Formula & Method & Remark & Conduction band lineup (film measured from the substrate) [eV] \\
\hline
I4mm Pb2ZrTiO6 (110) [perovskite (100)]/Fm-3m CaS (100) stack & r2SCAN+rVV10 with HSE06 band edges & this method missed its lab check & -1.30 \\
Fm-3m PbS (110)/I41/amd HfSiO4 (100) stack & r2SCAN+rVV10 with HSE06 band edges & this method missed its lab check & -3.35 \\
R3m BaTiO3 (11-20)/Fm-3m PbTe (110) stack & r2SCAN+rVV10 with HSE06 band edges & this method missed its lab check & 0.73 \\
Pnma Bi2S3 (100)/P4/nmm LaOF (100) stack & r2SCAN+rVV10 with HSE06 band edges & this method missed its lab check & -3.92 \\